Simulation summary

Formula & Case & Theory & Remark & 2D density of N(film)···Mo(electrode) close contacts [per nm²] & Minimum d(N–Mo) across the interface (film N, electrode Mo) [angstrom] & Average length of interfacial contacts between N atoms of the film and Mo atoms of the electrode [angstrom] & 2D density of Al(film)···Mo(electrode) close contacts [per nm²] & Minimum d(Al–Mo) across the interface (film Al, electrode Mo) [angstrom] & Average length of interfacial contacts between Al atoms of the film and Mo atoms of the electrode [angstrom] \\
\hline
short-circuited Pt(111)/wurtzite Al$_{0.67}$Sc$_{0.33}$N(0001)/Pt(111) capacitor & 8 cation planes thick, ordered alloy with zigzag chains of the rarer cation, fcc Pt strained to fit the film, abrupt single-domain model, with Mo in place of the metal of the electrode's first plane at its top interface, polarized away from the top interface, at the interface that the polarization points away from & r²SCAN+rVV10 & not checked against measurements; an electrode reconstructed & 25.3 & 2.25 & 2.32 & 14.5 & 2.64 & 2.86 \\